Simulation summary

Formula; Space group; Functional; Remark; Formation energy [eV/atom]
rhombohedral BiGaNi2O6; R3; SCAN+rVV10; doubtful; -1.38
orthorhombic Ca2Hf2O3S3; Fmm2; DFT-PBEsol; -; -2.56
ZnPbGe4N2; P-6m2; optB88-vdW; -; 0.30
hexagonal Pd2ZnZr; P63/mmc; r2SCAN+SOC; -; -0.68